PBEsol on r2SCAN+rVV10 geometries predicts that a shorted capacitor of wurtzite Zn0.67Mg0.33O (0001) between Ti(0001) electrodes (8 cation planes thick, ordered alloy with zigzag chains of the rarer cation, hcp Ti strained to fit the film, single domain) (remark: the same calculation in HSE06 missed its lab check; an electrode reconstructed; an interface reacted; a band edge is near the Fermi level in r2SCAN+rVV10, so carriers may spill into the film) has an EC − EF at the interface that the polarisation points away from of -0.62 eV, an electron Schottky barrier height with polarization pointing toward the interface of -0.42 eV, a hole Schottky barrier height with polarization pointing away from the interface of 2.23 eV and an EF − EV at the interface that the polarisation points towards of 2.03 eV.
ωB97M-V//ωB97X-D3(BJ) predicts that gaseous Mg(tBu)2 (name: bis(tert-butyl)magnesium) has a Mg 3s character of the added electron's orbital in the geometry-optimised anion of 42 %, a C 2p character of the added electron's orbital in the geometry-optimised anion of 13 %, a C 2s character of the added electron's orbital in the geometry-optimised anion of 5 %, a fraction of the excess-electron orbital not spanned by the occupied free-atom shells at the anion equilibrium geometry of 37 % and a r_rms (added-electron orbital, anion at its optimized geometry) of 2.8 Å.
rev-vdW-DF2 predicts that CH2CH on Al-terminated NiAl(100) has a d_min(C–Al), adsorbate C to surface Al of 2.03 Å, a max. C-H bond length (adsorbate) of 1.13 Å and a C-C bond length of the adsorbed species of 1.54 Å.
ωB97M-V/SMD//B3LYP-D4 gives Al-O bond breaking by H3PO4(aq) in Al2O3 modeled as an AlCl2(H2O)-OAl(OH)2(H2O) cluster (3 further explicit waters, etchant at 1 mol/L, a path on which the metal first binds the new group) (remark: this method missed its lab check; includes the metal's uptake of water; the metal may hold too few waters; forms with a further bridge, which can be much lower, were left out) a relative Gibbs energy of the pre-reactive complex (25 °C, separated reactants as zero) of -44.5 kJ/mol, a free energy of the Al–O bond-forming transition state TS1 relative to the isolated reactants at 25 °C of -21.3 kJ/mol, a free energy at 25 °C of the intermediate with the bond unbroken and a new non-aqua ligand on the metal centre, relative to the isolated reactants of -54.9 kJ/mol, a Gibbs free energy of TS2 (Al–O bond cleavage) relative to the separated reactants at 25 °C of -22.1 kJ/mol and a ΔG(separated reactants → product complex) at 25 °C of -49.0 kJ/mol.
RPBE-D3//r2SCAN+rVV10 gives BCl3 adsorbed on 4H-SiC(000-1), with one H on each top C atom (coverage 1.02 per nm², intact) (remark: not checked against measurements) an electronic adsorption energy ΔE_ads, exothermic negative of -0.36 eV.
r2SCAN+rVV10 predicts that the band of the Ge-H stretch of GeH bonded to three Ge (2 modes per cell) at the reacting site after the step B2H6(g) → BH3* + BH3(g) (at two bonded surface atoms (bare Ge and bare Ge)) on otherwise H-terminated Ge(110) (1.4 nm² cell) (remark: the product may have lower forms) has a d_avg of the bonds involved in the stretching mode of 1.542 Å and a Cartesian spring constant between the bonded atoms along the internuclear axis of 14.9 eV/Å².
rev-vdW-DF2 on r2SCAN+rVV10 geometries gives the reaction Nb-O + HCl → Nb-Cl + H-O of one molecule with one Nb-O bond in Nb2O5 in non-crystalline form (at one 1.79 Å bond picked for a low transition state, with the attacked Nb bonded to 6 O, and the leaving O to 2 Nb at an angle of 144° to the bond) (remark: the same calculation in r2SCAN+rVV10 missed its lab check on reaction energies; a learned potential made the glass; other bonds change too; the search is unsure in glasses with a metal; the molecule falls apart with no barrier; the attacked bond doesn't fully break) a ΔE_rxn (vs. free molecule + empty glass, negative = favourable) of -0.59 eV.
PBEsol on rescaled r2SCAN geometries predicts that cleavage through a sheet of Pd on Ta sites in the (10-10) plane of hexagonal TaN in P-6m2 (WC-type structure, 2.95 Pd per nm² or 1 per 4 primitive cells of the plane, neutral cell, cut between atomic planes 1.70 Å apart, with N outermost on one side and Ta on the other) (remark: not checked against measurements; may be of another magnetic state) has a W_sep(with Pd) − W_sep(pure) per Pd atom for rigid cleavage of -3.90 eV, a σ_max of the rigid traction–separation curve (estimated at the r²SCAN peak position) of 43.7 GPa and a relative change in cohesive strength vs. the pure crystal (estimated at the r2SCAN peak-stress separation) of -30.5 %.